Computed values

With r²SCAN, we obtain for the Sc-Zr-Co-Ni compound ScZrCoNi [F-43m] an average Bader charge of Sc of 1.50 e, an average Bader charge of Zr of 1.34 e, an average Bader charge of Co of -1.35 e and an average Bader charge of Ni of -1.49 e. Calculations on rubidium rhodium selenide (RbRhSe2) [R-3m] with r²SCAN yield an electronic band gap at the r2SCAN level without SOC of 1.04 eV. Calculations on Br2CsLaTe [Cmcm] with r2SCAN+rVV10 shifted to the HSE06 gap yield an index of refraction along a at a wavelength of 589 nm of 2.32, a refractive index at 589 nm for light polarized along b of 2.04 and a nc(589 nm) of 2.32. With r2SCAN+rVV10, we obtain for Am2Cl8O [Immm] a modulus of elasticity in shear of 5.4 GPa, a Young's modulus of elasticity of 14.2 GPa, a Poisson ratio (ν) of 0.33, a density of 3.93 g/cm^3, a bulk modulus −V(∂P/∂V) of 9.5 GPa and a universal elastic anisotropy (AU) of 13. Calculations on GeSi2Te3Y6 [C2/m] with r2SCAN+rVV10 yield an average QTAIM atomic volume of Y of 16.5 Å^3, an average QTAIM atomic volume of Ge of 35.6 Å^3, an average QTAIM atomic volume of Si of 35.5 Å^3 and an average QTAIM atomic volume of Te of 40.6 Å^3. Calculations on Cs2TbDyS4 [P-3m1] with r2SCAN+rVV10 yield an effective hole mass parallel to the ab plane of 0.87 m_0 and a mh* (∥ c) of 12 m_0. Calculations on C24H40N2O4 [P-1] with r2SCAN+rVV10 yield a B0 of 16 GPa. Calculations on francium magnesium gallium fluoride (FrMgGaF6) [Imma] with r²SCAN yield a nearest-neighbour Ga–F distance of 1.87 Å, a nearest-neighbour Mg–F distance of 1.95 Å and a nearest-neighbour Fr–F distance of 3.09 Å. With r2SCAN+rVV10, we obtain for BiSe3Si2Y6 [C2/m] a real part of the dielectric function at 633 nm of 5.7 and an imaginary dielectric function ε2(633 nm) of 10. With r2SCAN shifted to the HSE06 gap + SOC, we obtain for matlockite-type strontium fluoride iodide a refractive index perpendicular to the c axis at 589 nm of 1.93 and a nc(589 nm) of 1.87. Calculations on K2Li2USe4 [C2/m] with r2SCAN+rVV10 yield a net spin moment of 0.22 μB per atom. With r²SCAN, we obtain for BaCu2(PO4)2 [P-1] a C44 of 33.9 GPa, a C55 of 32.0 GPa, a C66 of 25.0 GPa, a C14 of 10.4 GPa, a C15 of 12.0 GPa and a C16 of 3.5 GPa.